Compound & Space group & Case & lab value & Method & Remark & Result \\
\hline
gas-phase dissociative ionization e⁻ + GaMe2(NHtBu) → GaMe(NHtBu)⁺ + CH3 + 2 e⁻ & - & - & - & B2GP-PLYP-D3(BJ)//ωB97X-D3(BJ) & not checked against measurements & thermochemical threshold energy at 0 K 8.99 eV \\
the gas-phase dissociative ionization e⁻ + HfCl4(SMe2) → HfCl3(SMe2) + Cl⁺ + 2 e⁻ & - & - & - & r²SCAN-D4//ωB97X-D3(BJ) & not checked against measurements & thermochemical threshold energy at 0 K 18.13 eV \\
H-phase Ti2AlN & - & (10-11) top surface, current in that plane and perpendicular to [-12-10], single crystal with fully diffuse surfaces & - & r²SCAN + a Boltzmann size-effect model & not checked against measurements; its bulk resistivity comes from a calculation that missed its lab check & square-wire resistivity at 295 K (5 nm wide) 43.9 μΩ cm; square-wire resistivity at 295 K (10 nm wide) 34.2 μΩ cm; square-wire resistivity at 295 K (20 nm wide) 29.0 μΩ cm \\
tetragonal SrCu2Si2 & No. 139 & - & a = 4.2, c = 10 Å (ThCr2Si2 type) & PBEsol & - & lattice constant a 4.1356 Å; lattice constant c 9.8301 Å \\
gaseous WPhF5⁺ & - & doublet, rearranged, cation of: pentafluoro(phenyl)tungsten & - & ωB97X-D3(BJ) & - & zero-point energy 2.821 eV \\
thermal atomic layer deposition of RhSi from [RhCl(PF3)2]2 and then Si3H8 on the silicon-terminated RhSi(011) surface (MnP structure, b < a < c) & - & doses: 10 Pa for 2 s then 100 Pa for 10 s, with 5 s purges & - & a mean-field microkinetic model on optB88-vdW//rev-vdW-DF2 (worse than guessing on published processes) & this model missed its lab check; growth from the precursor alone may be false; some by-products' volatility is assumed; saturation is unsure, as dense layers rebuild the surface; unlimited, CVD-like growth from an endless supply of gas; the amount may depend on the film's assumed reach & net Rh growth per cycle (400 °C) 34 atoms/nm²; net Si growth per cycle (400 °C) 45 atoms/nm² \\
Ni(tmeda)(C2H5)Cl adsorbed on Al/Ni-terminated NiAl(110) & - & tmeda: tetramethylethylenediamine & - & rev-vdW-DF2 & - & net Bader charge on the adsorbate -0.06 e; work function change on adsorption (one adsorbate per 1.64 nm²) -1.66 eV; highest harmonic wavenumber of the adsorbate 3071 cm-1 \\
HfO2:Te (12.5 cat%) in the monoclinic P21/c phase & - & stress-free, one quasi-random Hf28Te4O64 cell & - & HSE06 & not checked against measurements & calculated band gap (counting any defect levels) 4.30 eV \\
P at the Cu site of the metastable Σ5 (310)[001] symmetric tilt boundary in θ-phase CuAl2 & - & substituting for Cu 1.5 Å from the boundary plane, one solute atom per 0.91 nm² & - & r2SCAN & not checked against measurements; the solute relaxes over 1 Å off that site & segregation energy from a substitutional site in bulk CuAl2 (negative if bound) -0.44 eV \\
splitting of CH2OH* into CH2* and OH* on the Mo3Si(110) surface with silicon as the outermost layer & - & - & - & RPBE//rev-vdW-DF2 & - & activation barrier from the adsorbed reactant 0.50 eV \\
polar o-Hf0.5Zr0.5O2 with 12.5% of the cations replaced by Ti & - & (001) film at 0% biaxial strain, one quasi-random Hf14Zr14Ti4O64 cell, single domain, axis 1 the long one and 3 along the polarization as counted from fluorite & - & PBEsol & not checked against measurements & piezoelectric constant e33 -2.07 C/m²; piezoelectric constant e31 -3.23 C/m²; piezoelectric constant e32 -2.40 C/m²; piezoelectric constant e15 -0.53 C/m²; piezoelectric constant e24 0.75 C/m² \\
amorphous In-Zn oxide (In:Zn = 1:1) & - & Zn atom (with a share of the trapped electrons; neighbours O at 2.01, 2.03 and 2.04 Å; nearest metal Zn at 2.71 Å; 4.76 Å from the defect) at interstitial H (charge -1; as a hydroxyl; nearest metals In at 2.6 Å, In at 2.7 Å, In at 2.7 Å, Zn at 2.9 Å and Zn at 3.1 Å) & - & r2SCAN & a learned potential made the glass; metals trap two of the electrons, and in HSE06 such forms are almost never as stable as charge +1; includes a lasting rearrangement of the glass & gain of s electrons in the atom's sphere (relative to the same atom without the defect) 0.06 \\